First-principles data

Calculations on Hf2ZrAlC4 in Pmmm with PET-OMAD-S (machine-learned potential) yield an atomic volume of 11.9 Å^3/atom.
Calculations on CaSn₂S₃ in No. 164 with r2SCAN yield an atomic volume of 24.5 Å^3/atom.
With rVV10, we obtain for SnSc₄S₇ in No. 164 an atomic volume of 22.3 Å^3/atom.
Calculations on Cs₂PbCl₃I in No. 107 with PET-OMAD-S (machine-learned potential) yield an atomic volume of 40.8 Å^3/atom.